First-principles data

- bixbyite indium(III) oxide, Tc dopant on an In site (Tc_In), charge +2, spin 1, on the In site with 6 O at a mean 2.19 Å, about C2 symmetry, nucleus: Tc with 6 O at 1.90 to 2.13 Å, part of the defect and with the most spin: PBEsol on HSE06 geometries (remark: transition-metal guests' couplings missed their lab check; the orbital term is left out, and may be large) a_iso for technetium-99 -179 MHz, ⁹⁹Tc dipolar hyperfine constant b (A∥ = a + 2b) 37.6 MHz
- diamond (carbon), substitutional Tc atom (Tc_C), charge 0, spin 1/2, about D2d symmetry, nucleus: Tc with 12 C at 1.83 to 2.59 Å, part of the defect and with the most spin: HSE (remark: transition-metal guests' couplings missed their lab check; the orbital term is left out, and may be large) a_iso for technetium-99 -197 MHz, ⁹⁹Tc dipolar hyperfine constant b (A∥ = a + 2b) 116 MHz